DFT results

- vacancy-compensated Ni-doped Pca2₁ HfO2, Ni on 6.25% of cation sites and vacancies on 3.12% of O sites, stress-free, one quasi-random Hf30Ni2O62 cell, uniform polarization reversal through the tetragonal structure: DFT (PBEsol) (remark: the same calculation in r2SCAN+rVV10 missed its lab check; the tetragonal structure is distorted; real films switch at far lower fields) intrinsic switching field from the maximum slope of the energy path, forward 24.9 MV/cm, theoretical intrinsic coercivity from the steepest slope of the polarization-reversal path, backward 15.3 MV/cm
- Nb,N-codoped polar orthorhombic HfO2 (Pca2₁) with Nb on 12.5% of cation sites and N on 6.25% of anion sites, stress-free, one quasi-random Hf28Nb4O60N4 cell, uniform polarization reversal through the tetragonal structure: DFT (r2SCAN) (remark: the same calculation in r2SCAN+rVV10 missed its lab check; the tetragonal structure is distorted; real films switch at far lower fields) intrinsic switching field from the maximum slope of the energy path, forward 15.0 MV/cm, theoretical intrinsic coercivity from the steepest slope of the polarization-reversal path, backward 15.8 MV/cm
- vacancy-compensated Ca-doped Pca2₁ ZrO2, Ca on 3.12% of cation sites and vacancies on 1.56% of O sites, (111) film at -3% biaxial strain, one quasi-random Zr31CaO63 cell, uniform polarization reversal with oxygen crossing the cation planes, through Pbcm: DFT (PBEsol) (remark: the same calculation in r2SCAN+rVV10 missed its lab check; real films switch at far lower fields) intrinsic switching field from the maximum slope of the energy path, forward 13.0 MV/cm, theoretical intrinsic coercivity from the steepest slope of the polarization-reversal path, backward 15.9 MV/cm
- La,F-codoped polar orthorhombic HfO2 (Pca2₁) with La on 3.12% of cation sites and F on 1.56% of anion sites, stress-free, one quasi-random Hf31LaO63F cell, uniform polarization reversal with oxygen crossing the cation planes, through Pbcm: DFT (LDA) (remark: the same calculation in r2SCAN+rVV10 missed its lab check; real films switch at far lower fields) intrinsic switching field from the maximum slope of the energy path, forward 17.7 MV/cm, theoretical intrinsic coercivity from the steepest slope of the polarization-reversal path, backward 17.7 MV/cm
- wurtzite polymorph of ZnO, (0001) film at +1% biaxial strain, uniform polarization reversal through the layered hexagonal structure: DFT (LDA) (remark: the same calculation in r2SCAN+rVV10 missed its lab check; real films switch at far lower fields) intrinsic switching field from the maximum slope of the energy path, forward 25.5 MV/cm, theoretical intrinsic coercivity from the steepest slope of the polarization-reversal path, backward 25.4 MV/cm
- vacancy-compensated Mg-doped Pca2₁ HfO2, Mg on 3.12% of cation sites and vacancies on 1.56% of O sites, (111) film at +2% biaxial strain, one quasi-random Hf31MgO63 cell, uniform polarization reversal through the tetragonal structure: r²SCAN+rVV10 (remark: this method missed its lab check; the tetragonal structure is distorted; real films switch at far lower fields) intrinsic switching field from the maximum slope of the energy path, forward 13.6 MV/cm, theoretical intrinsic coercivity from the steepest slope of the polarization-reversal path, backward 10.0 MV/cm
- polar orthorhombic (Pca21) HfO2 with Ce on 6.25% of the cation sites, (001) film at 0% biaxial strain, one quasi-random Hf30Ce2O64 cell, uniform polarization reversal with oxygen crossing the cation planes, through Pbcm: DFT (PBEsol) (remark: the same calculation in r2SCAN+rVV10 missed its lab check; real films switch at far lower fields) intrinsic switching field from the maximum slope of the energy path, forward 17.9 MV/cm, theoretical intrinsic coercivity from the steepest slope of the polarization-reversal path, backward 17.9 MV/cm
- Pca2_1 HfO2:(Al,Sc) with 6.25% Al and 6.25% Sc on the cation sublattice and 3.12% charge-compensating V_O on the O sublattice, stress-free, one quasi-random Hf28Al2Sc2O62 cell, uniform polarization reversal through the tetragonal structure: r²SCAN+rVV10 (remark: this method missed its lab check; the tetragonal structure is distorted; real films switch at far lower fields) intrinsic switching field from the maximum slope of the energy path, forward 11.7 MV/cm, theoretical intrinsic coercivity from the steepest slope of the polarization-reversal path, backward 31.7 MV/cm
- polar orthorhombic (Pca21) HfO2 with Ni on 3.12% of the cation sites and compensating vacancies on 1.56% of the O sites, stress-free, one quasi-random Hf31NiO63 cell, uniform polarization reversal through the tetragonal structure: DFT (r2SCAN) (remark: the same calculation in r2SCAN+rVV10 missed its lab check; the tetragonal structure is distorted; real films switch at far lower fields) intrinsic switching field from the maximum slope of the energy path, forward 25.6 MV/cm, theoretical intrinsic coercivity from the steepest slope of the polarization-reversal path, backward 13.8 MV/cm
- (Mg, Sn)-codoped w-AlN with Mg on 12.5% and Sn on 12.5% of cation sites, stress-free, one quasi-random Al36Mg6Sn6N48 cell, uniform polarization reversal through the layered hexagonal structure: DFT (r2SCAN) (remark: the same calculation in r2SCAN+rVV10 missed its lab check; real films switch at far lower fields) intrinsic switching field from the maximum slope of the energy path, forward 27.4 MV/cm, theoretical intrinsic coercivity from the steepest slope of the polarization-reversal path, backward 26.8 MV/cm
- polar orthorhombic (Pca21) HfO2 with Zr on 50% of the cation sites, with the dopants filling adjacent cation planes in turn, normal to the polar phase's b axis, stress-free, Hf16Zr16O64 cell, uniform polarization reversal with oxygen crossing the cation planes, through Pbcm: r²SCAN+rVV10 (remark: this method missed its lab check; real films switch at far lower fields) intrinsic switching field from the maximum slope of the energy path, forward 15.7 MV/cm, theoretical intrinsic coercivity from the steepest slope of the polarization-reversal path, backward 15.7 MV/cm
- polar orthorhombic HfO2 (space group Pca2_1) with 3.12% of the cations replaced by In and 3.12% by Ta, stress-free, one quasi-random Hf30InTaO64 cell, uniform polarization reversal through the tetragonal structure: DFT (r2SCAN) (remark: the same calculation in r2SCAN+rVV10 missed its lab check; real films switch at far lower fields) intrinsic switching field from the maximum slope of the energy path, forward 20.1 MV/cm, theoretical intrinsic coercivity from the steepest slope of the polarization-reversal path, backward 19.3 MV/cm
- polar orthorhombic (Pca21) ZrO2, (001) film at -2% biaxial strain, uniform polarization reversal with the polar and spacer layers swapping roles: DFT (PBEsol) (remark: the same calculation in r2SCAN+rVV10 missed its lab check; real films switch at far lower fields) intrinsic switching field from the maximum slope of the energy path, forward 11.8 MV/cm, theoretical intrinsic coercivity from the steepest slope of the polarization-reversal path, backward 11.8 MV/cm
- (Mg, Hf)-codoped w-Al0.67Sc0.33N with Mg on 2.08% and Hf on 2.08% of cation sites, stress-free, one quasi-random Al30Sc16HfMgN48 cell, uniform polarization reversal through the layered hexagonal structure: DFT (LDA) (remark: the same calculation in r2SCAN+rVV10 missed its lab check; real films switch at far lower fields) intrinsic switching field from the maximum slope of the energy path, forward 6.8 MV/cm, theoretical intrinsic coercivity from the steepest slope of the polarization-reversal path, backward 6.0 MV/cm
- polar orthorhombic (Pca21) ZrO2 with Ce on 6.25% of the cation sites, (111) film at +2% biaxial strain, one quasi-random Zr30Ce2O64 cell, uniform polarization reversal with oxygen crossing the cation planes, through Pbcm: DFT (LDA) (remark: the same calculation in r2SCAN+rVV10 missed its lab check; real films switch at far lower fields) intrinsic switching field from the maximum slope of the energy path, forward 15.5 MV/cm, theoretical intrinsic coercivity from the steepest slope of the polarization-reversal path, backward 16.0 MV/cm
- polar orthorhombic (Pca21) HfO2 with Ce on 6.25% of the cation sites, stress-free, one quasi-random Hf30Ce2O64 cell, uniform polarization reversal with oxygen crossing the cation planes, through Pbcm: DFT (r2SCAN) (remark: the same calculation in r2SCAN+rVV10 missed its lab check; real films switch at far lower fields) intrinsic switching field from the maximum slope of the energy path, forward 18.2 MV/cm, theoretical intrinsic coercivity from the steepest slope of the polarization-reversal path, backward 18.1 MV/cm
- wurtzite AlN containing 8.33 at.% boron relative to total cations, (0001) film at +3% biaxial strain, one quasi-random Al44B4N48 cell, uniform polarization reversal through the layered hexagonal structure: DFT (r2SCAN) (remark: the same calculation in r2SCAN+rVV10 missed its lab check; real films switch at far lower fields) intrinsic switching field from the maximum slope of the energy path, forward 25.6 MV/cm, theoretical intrinsic coercivity from the steepest slope of the polarization-reversal path, backward 25.7 MV/cm
- polar orthorhombic (Pca21) ZrO2 with Sn on 6.25% of the cation sites and uncompensated vacancies on 3.12% of the O sites, stress-free, one quasi-random Zr30Sn2O62 cell, uniform polarization reversal with the polar and spacer layers swapping roles: DFT (LDA) (remark: the same calculation in r2SCAN+rVV10 missed its lab check; real films switch at far lower fields) intrinsic switching field from the maximum slope of the energy path, forward 8.2 MV/cm, theoretical intrinsic coercivity from the steepest slope of the polarization-reversal path, backward 3.8 MV/cm
- vacancy-compensated Ba-doped Pca2₁ HfO2, Ba on 3.12% of cation sites and vacancies on 1.56% of O sites, (111) film at -2% biaxial strain, one quasi-random Hf31BaO63 cell, uniform polarization reversal with oxygen crossing the cation planes, through Pbcm: DFT (PBEsol) (remark: the same calculation in r2SCAN+rVV10 missed its lab check; real films switch at far lower fields) intrinsic switching field from the maximum slope of the energy path, forward 18.6 MV/cm, theoretical intrinsic coercivity from the steepest slope of the polarization-reversal path, backward 21.9 MV/cm
- polar orthorhombic ZrO2 (space group Pca2_1) with 3.12% of the cations replaced by La and 3.12% by Nb, stress-free, one quasi-random Zr30LaNbO64 cell, uniform polarization reversal through the tetragonal structure: r²SCAN+rVV10 (remark: this method missed its lab check; real films switch at far lower fields) intrinsic switching field from the maximum slope of the energy path, forward 9.4 MV/cm, theoretical intrinsic coercivity from the steepest slope of the polarization-reversal path, backward 9.5 MV/cm
- wurtzite Al0.75Sc0.25N containing 8.33 at.% yttrium relative to total cations, (0001) film at -2% biaxial strain, one quasi-random Al32Sc12Y4N48 cell, uniform polarization reversal through the layered hexagonal structure: DFT (r2SCAN) (remark: the same calculation in r2SCAN+rVV10 missed its lab check; real films switch at far lower fields) intrinsic switching field from the maximum slope of the energy path, forward 34.4 MV/cm, theoretical intrinsic coercivity from the steepest slope of the polarization-reversal path, backward 33.0 MV/cm
- polar orthorhombic (Pca21) HfO2, (101) film at +1% biaxial strain, uniform polarization reversal through the tetragonal structure: DFT (r2SCAN) (remark: the same calculation in r2SCAN+rVV10 missed its lab check; real films switch at far lower fields) intrinsic switching field from the maximum slope of the energy path, forward 18.4 MV/cm, theoretical intrinsic coercivity from the steepest slope of the polarization-reversal path, backward 18.2 MV/cm
- wurtzite Al0.67Sc0.33N containing 16.7 at.% lanthanum relative to total cations, (0001) film at -3% biaxial strain, one quasi-random Al24Sc16La8N48 cell, uniform polarization reversal through the layered hexagonal structure: DFT (PBEsol) (remark: the same calculation in r2SCAN+rVV10 missed its lab check; real films switch at far lower fields) intrinsic switching field from the maximum slope of the energy path, forward 36.2 MV/cm, theoretical intrinsic coercivity from the steepest slope of the polarization-reversal path, backward 38.0 MV/cm
- polar orthorhombic (Pca21) HfO2 with Si on 6.25% of the cation sites, (111) film at -2% biaxial strain, one quasi-random Hf30Si2O64 cell, uniform polarization reversal with the polar and spacer layers swapping roles: r²SCAN+rVV10 (remark: this method missed its lab check; another path to the same state is lower; real films switch at far lower fields) intrinsic switching field from the maximum slope of the energy path, forward 6.6 MV/cm, theoretical intrinsic coercivity from the steepest slope of the polarization-reversal path, backward 6.6 MV/cm